Simulation summary

1. F-43m ZnSe(110) on R-3c IrF3(10-14): r²SCAN+rVV10 with HSE06 band edges valence-band edge of ZnSe above that of IrF₃ -0.740 eV, conduction-band edge of ZnSe above that of IrF₃ -1.63 eV
2. ruthenium disulfide (100) [Pa-3] on top of copper niobium selenide (100) [P-43m]: r²SCAN+rVV10 shortest film–substrate distance 2.28 Å